crystal & case & theory & remark & transition-state energy referenced to the vapour-phase reactant [eV] \\
\hline
IrCl3* scission to IrCl2* + Cl* on Si-terminated IrSi (011) (axis convention b < a < c) precovered by 8.3 I nm⁻² & A = 1.57 nm² & RPBE//rev-vdW-DF2 & the layer rearranges into a higher form than its reference, and a lower one may exist; any barrier to entering the layer is left out; only an estimate, as no saddle converged & 0.20 \\